DFT results

formula, symmetry, system, method, result
As3 Sb2 Sc6 Te1, C2/m, "V_Sc[0] center (next to 3 As, 1 Sb and 2 Te), 36-atom cell, from the pure elements", r2SCAN meta-GGA, formation energy 3.11 eV
Au2 In1 Mg3, Pmc21, -, r2SCAN meta-GGA, formation energy -0.46 eV per atom